Calculated properties

| compound | symmetry | method | result |
|---|---|---|---|
| rhombohedral Sr₂CrRuO₆ | R3̄, rhombohedral | r2SCAN+rVV10 | largest site-resolved magnetic moment 2.13 Bohr magnetons; volume magnetization μ0M 0.00 T; energy by which FM order is favored over the best competing order -299 meV per magnetic atom |
| rhombohedral LuZnGaO₄ | R3m, rhombohedral | HSE06 | theoretical band-gap energy 4.07 eV |